DFT results

Crystal & Case & Theory & Remark & Result \\
\hline
amorphous InZnO_x (In/Zn = 1/2) & O atom (bonded to 1 In and 3 Zn; 3.88 Å from the defect) at an O vacancy holding one H (charge +1; as H on metal; the missing O was bonded to 4 In; nearest metals In at 1.9 Å, In at 2.2 Å, In at 2.5 Å, Zn at 2.9 Å and In at 2.9 Å) & LAK on r2SCAN geometries & such values missed their lab check; a learned potential made the glass & ¹⁷O quadrupolar coupling constant C_Q 3.06 MHz \\
amorphous InZnO_x (In/Zn = 1/1) & O atom (bonded to 1 In and 3 Zn at 1.95 to 2.24 Å), pristine, quenched model 2 & HSE06 on r2SCAN geometries & such values missed their lab check; a learned potential made the glass & ¹⁷O quadrupolar coupling constant C_Q 2.81 MHz \\
a-InGaZnO$_{4}$ (cooling rate 3 K/ps) & O atom (bonded to 3 In; 3.87 Å from the defect) at interstitial H (charge -1; as H on metal; nearest metals Ga at 1.6 Å, Zn at 1.8 Å, Zn at 2.5 Å, Ga at 2.6 Å and Zn at 2.7 Å) & r2SCAN & such values missed their lab check; a learned potential made the glass; usually not the lowest form at this charge & ¹⁷O quadrupolar coupling constant C_Q 3.77 MHz; quadrupole asymmetry parameter η 0.40 \\
amorphous In-Ga-Zn oxide (In:Ga:Zn = 2:1:1) & O atom (bonded to 1 In, 1 Ga and 1 Zn; 3.11 Å from the defect) at an O vacancy holding one H (charge +1; as H on metal; the missing O was bonded to 3 In and 1 Zn; nearest metals In at 1.9 Å, In at 2.2 Å, In at 2.3 Å, Ga at 3.5 Å and Zn at 3.5 Å) & HSE06 on r2SCAN geometries & such values missed their lab check; a learned potential made the glass; includes a lasting rearrangement of the glass & ¹⁷O quadrupolar coupling constant C_Q 5.35 MHz \\
amorphous indium gallium zinc oxide with an atomic ratio of In:Ga:Zn = 1:3:2 & O atom (bonded to 2 Ga and 1 Zn at 1.88 to 1.98 Å), pristine, quenched model 2 & LAK on r2SCAN geometries & such values missed their lab check; a learned potential made the glass & ¹⁷O quadrupolar coupling constant C_Q 4.30 MHz \\
amorphous GaZnO_x (Ga/Zn = 5/1) & O atom (bonded to 3 Ga; 3.68 Å from the defect) at interstitial H (charge -1; as H on metal; nearest metals Ga at 1.5 Å, Ga at 1.8 Å, Ga at 3.0 Å, Ga at 3.1 Å and Ga at 3.2 Å) & HSE06 on r2SCAN geometries & such values missed their lab check; a learned potential made the glass; usually not the lowest form at this charge & ¹⁷O quadrupolar coupling constant C_Q 6.30 MHz \\
amorphous indium gallium zinc oxide with an atomic ratio of In:Ga:Zn = 4:1:1 & O atom (bonded to 1 In and 3 Zn; 3.38 Å from the defect) at an O vacancy holding one H (charge -1; as H on metal; the missing O was bonded to 1 In and 2 Ga; nearest metals Zn at 1.7 Å, In at 1.8 Å, In at 2.3 Å, In at 2.4 Å and Ga at 3.5 Å) & LAK on r2SCAN geometries & such values missed their lab check; a learned potential made the glass; metals trap two of the electrons, and in HSE06 such forms are almost never as stable as charge +1 & ¹⁷O quadrupolar coupling constant C_Q 1.14 MHz \\
amorphous In-Ga-Zn oxide (In:Ga:Zn = 1:4:1) & O atom (of a hydroxyl; neighbours Ga at 1.86 Å (which has 4 O), Zn at 1.93 Å (4 O); H at 0.994 Å; 0.99 Å from the defect) at interstitial H (charge -1; as a hydroxyl; nearest metals Ga at 2.4 Å, Zn at 2.6 Å, In at 2.8 Å, In at 2.9 Å and Ga at 3.2 Å) & r2SCAN & such values missed their lab check; a learned potential made the glass; metals trap two of the electrons, and in HSE06 such forms are almost never as stable as charge +1 & ¹⁷O quadrupolar coupling constant C_Q 6.41 MHz; quadrupole asymmetry parameter η 0.39 \\
am-In$_{2}$O$_{3}$ & O atom (bonded to 4 In at 2.15 to 2.38 Å), pristine, quenched model 4 & LAK on r2SCAN geometries & such values missed their lab check; a learned potential made the glass & ¹⁷O quadrupolar coupling constant C_Q -2.69 MHz \\
amorphous GaZnO_x (Ga/Zn = 1/1) & O atom (neighbours Ga at 1.88 Å (which has 4 O), Ga at 1.92 Å (4 O), Ga at 1.98 Å (4 O); 1.92 Å from the defect) at an O vacancy (charge +2; the missing O was bonded to 2 Ga and 2 Zn; nearest metals Ga at 1.8 Å, Ga at 2.4 Å, Zn at 2.5 Å, Zn at 2.8 Å and Zn at 2.8 Å) & r2SCAN & such values missed their lab check; a learned potential made the glass; includes a lasting rearrangement of the glass & ¹⁷O quadrupolar coupling constant C_Q 6.20 MHz; quadrupole asymmetry parameter η 0.28 \\
amorphous In-Ga-Zn oxide (In:Ga:Zn = 3:1:2) & O atom (bonded to 4 In at 2.02 to 2.39 Å), defect-free, quenched sample 3 & LAK on r2SCAN geometries & such values missed their lab check; a learned potential made the glass & ¹⁷O quadrupolar coupling constant C_Q 1.76 MHz \\
amorphous indium gallium zinc oxide with an atomic ratio of In:Ga:Zn = 2:2:1 & O atom (bonded to 3 Ga; 3.88 Å from the defect) at interstitial H (charge +1; as a hydroxyl; nearest metals Ga at 2.4 Å, Ga at 2.4 Å, In at 2.9 Å, In at 3.1 Å and Ga at 3.1 Å) & HSE06 on r2SCAN geometries & such values missed their lab check; a learned potential made the glass & ¹⁷O quadrupolar coupling constant C_Q 6.17 MHz \\